compound & symmetry & case & method & remark & result \\
\hline
polar orthorhombic (Pca21) HfO2 with Sc on 6.25% of the cation sites, compensating vacancies on 1.56% of the O sites and uncompensated vacancies on 3.12% of the O sites & - & stress-free, one quasi-random Hf30Sc2O61 cell & HSE06 on r2SCAN+rVV10 geometries & not checked against measurements & calculated band gap (counting any defect levels) 2.13 eV \\
OH-terminated amorphous Al2O3 (7.2 OH nm⁻²) & - & reaction O-[C4H12NSi]* + Mo(NMe2)4 → O-Mo(NMe2)3* + [C4H12NSi]NMe2 (Mo(NMe2)4 = tetrakis(dimethylamido)molybdenum) at a full inhibitor layer of bis(dimethylamino)dimethylsilane (bound by SiMe2(NMe2)2 + H* → SiC4H12N* + C2H7N; 1.8 per nm²), 1.11 nm² cell & r2SCAN+rVV10 & an unconfirmed saddle; its electronic state is in doubt; one patch of a glass that a learned potential made; the slab has a lower form & Bader charge of the reacting O atom at the transition state -1.55 e; Bader charge of the reacting Si atom at the transition state 3.03 e; Bader charge of the reacting Mo atom at the transition state 1.94 e; Bader charge of the reacting N atom at the transition state -1.42 e \\
wurtzite GaN & P63mc & Hg on Ga's site, charge -1, no free-carrier scattering, 1e20 defects/cm³ & PBEsol (partly with r2SCAN force constants) + T-matrix and Boltzmann transport & the same calculation in r2SCAN missed its lab check on dopants that give free carriers; the defect's scattering is probably a little low; from a small supercell, whose images affect the defect strongly & mean phonon-defect scattering rate from the force-constant change alone (1 THz) 0.060 ns⁻¹; mean phonon-defect scattering rate from the force-constant change alone (1.5 THz) 0.34 ns⁻¹; mean phonon-defect scattering rate from the force-constant change alone (2 THz) 1.5 ns⁻¹; mean phonon-defect scattering rate from the force-constant change alone (3 THz) 71 ns⁻¹; mean phonon-defect scattering rate from the force-constant change alone (4 THz) 60 ns⁻¹; mean phonon-defect scattering rate from the force-constant change alone (6 THz) 46 ns⁻¹ \\
amorphous oxide with a metal composition of In:Ga:Zn = 4:1:1 & - & O atom (bonded to 3 In and 1 Zn; 3.07 Å from the defect) at an O vacancy holding one H (charge -1; as H on metal; the missing O was bonded to 3 In and 1 Ga; nearest metals In at 1.6 Å, In at 1.7 Å, In at 2.5 Å, In at 3.3 Å and In at 3.4 Å) & r²SCAN & such values missed their lab check; a learned potential made the glass; it may ionize in a larger cell; metals trap two of the electrons, and in HSE06 such forms are almost never as stable as charge +1 & quadrupole coupling C_Q of ¹⁷O 3.59 MHz; field-gradient asymmetry η 0.35 \\
hydrogen-passivated silicon (001) 2×1 surface at −1.5% strain parallel to the surface & - & reaction SiH2(g) + H* → SiH3* (insertion in a surface bond) at a surface Si atom, 2.29 nm² cell & RPBE//r2SCAN+rVV10 & not checked against measurements; a structure isn't fully relaxed & reaction energy (from the separated reactants to the product) -2.46 eV \\
hydrogenated amorphous silicon carbonitride (SiCN:H) with 39% H (modelled as Si36N22C28H54) & - & one Ne atom, at one cell's bottleneck, centred 1.96 Å from the nearest atom of the undisturbed glass, closest contact Ne to H 2.19 Å & rev-vdW-DF2 on r2SCAN+rVV10 geometries & not checked against measurements; the glass is a bond-switching model & barrier to permeation (highest point of the easiest path through the glass, relative to the free gas) 0.21 eV; barrier to diffusion (highest point of the easiest path through the glass, relative to the lowest site) 0.28 eV \\
RuO4 adsorbed on OH-terminated amorphous InGaZnO4 (6.9 OH nm⁻²) & - & coverage 0.86 per nm², intact & r2SCAN+rVV10 & one small patch, and a learned potential made the glass; the surface is metastable, as it has a lower form & net Bader charge on the adsorbate -0.14 e; vacuum level shift on adsorption 0.01 eV \\
a single O adatom on Al(111) & - & - & r2SCAN+rVV10 & - & distance to the nearest Al atom (at its lowest site) 1.84 Å; height above the clean surface's outermost atom (at its lowest site) 0.76 Å; magnitude of its Hirshfeld spin moment (at its lowest site) 0.00 μB; energy in the hcp hollow less that in the fcc hollow 0.423 eV \\